Computed values

| Formula | Symmetry | Functional | B_R (300 K, PBEsol) [GPa] | measured |
|---|---|---|---|---|
| CHf2Sn MAX phase | P63/mmc, #194 | PBEsol, Reuss's bound at 300 K | 143.8 | bulk modulus 169 GPa (MAX phase) |